[r2SCAN] lithium monoboride (LiB) [P63/mmc]: bulk modulus B = 72 GPa [experimental value: bulk modulus = 48 GPa]
[r2SCAN] cesium tetrabromogallate (CsGaBr4) [Pna21], (110) slab: surface energy σ = 0.08 J m⁻²